compound; symmetry; case; theory; (-1/0) level relative to the valence band maximum [eV]; (-1/0) level's depth below the conduction band minimum [eV]
CaYCuTeSe2; Cmcm; Li on Ca's site; HSE06; 0.03; 1.44